Computed values

Ti₂PdAgGa₄ [No. 38]
functional: MGGAC
mean density of states in a window of roughly ±0.2 eV centred on E_F: 0.638 states/eV per atom